{"formula": "zinc-blende gallium phosphide", "case": "magnesium-cadmium pair (MgGa–CdGa), charge -1, spin 1/2, about Cs symmetry, nucleus: P with 4 Ga at 2.36 to 2.37 Å, 7.72 Å from the atom with the most spin", "xc": "HSE06", "remark": "the isotropic part lacks core polarization", "principal ³¹P hyperfine value (smallest in size) [MHz]": 2.91, "principal ³¹P hyperfine value (middle in size) [MHz]": 3.48, "principal ³¹P hyperfine value (largest in size) [MHz]": 42.3}
{"formula": "alpha-gallium nitride", "case": "phosphorus-boron pair (PN–BGa), charge +1, spin 1/2, about Cs symmetry, nucleus: P with 1 B at 2.15 Å and 3 Ga at 2.25 to 2.26 Å, part of the defect and with the most spin", "xc": "HSE06", "remark": "this charge is never the stable one; the isotropic part lacks core polarization", "principal ³¹P hyperfine value (smallest in size) [MHz]": 32.1, "principal ³¹P hyperfine value (middle in size) [MHz]": 32.2, "principal ³¹P hyperfine value (largest in size) [MHz]": 503}
{"formula": "zinc-blende indium phosphide", "sg": "F-43m", "case": "vacancy-silicon pair (VP–SiIn), charge +1, spin 1/2, about Cs symmetry, nucleus: P with 1 Si at 2.28 Å and 3 In at 2.61 to 2.62 Å, 2.28 Å from the atom with the most spin, mean of 3 alike", "xc": "HSE06", "remark": "the isotropic part lacks core polarization", "principal ³¹P hyperfine value (smallest in size) [MHz]": 45.6, "principal ³¹P hyperfine value (middle in size) [MHz]": 50.6, "principal ³¹P hyperfine value (largest in size) [MHz]": 103}